At the r²SCAN+U+rVV10 level, NiCo(OH)6 in #1 shows a ρ of 3.88 g/cm^3 and an energy relative to competing phases of 44 meV per atom.
At the GGA-PBE level, scandium niobium cobalt antimonide (ScNbCo2Sb2) in #122 shows a ρ of 7.64 g/cm^3, an energy relative to competing phases of -110 meV per atom and a cohesive energy of 5.05 eV/atom.